First-principles data

At the r2SCAN level, the (11-20) surface of PtFeO2 [R-3m] (8.3 Å film) shows a work function Φ of 4.55 eV. According to mBEEF, the tetragonal HfTi2Al2 (100) surface [P4/mbm] (3.7 Å thick film) has a work function Φ of 4.16 eV. At the PBEsol level, the orthorhombic HfW2TiO8 (100) surface [Imm2] (10.1 Å thick film) shows a work function Φ of 4.19 eV. At the LAK level, the orthorhombic Ag2PdO2 (010) surface [Immm] (4.5 Å thick film) shows a work function Φ of 5.03 eV. According to HSE06, the (001) surface of Ti2Ta2C3 [C2/m] (15.5 Å film) has a work function Φ of 3.26 eV. According to TM, the (010) surface of Pd4Te [Fdd2] (9.9 Å film) has a work function Φ of 4.56 eV. According to r2SCAN, the rhombohedral TiAl (10-11) surface [R-3m] (10.0 Å thick film) has a work function Φ of 4.21 eV. According to PBEsol, the orthorhombic MgNiSn2 (100) surface [Cmmm] (9.2 Å thick film) has a work function Φ of 4.17 eV.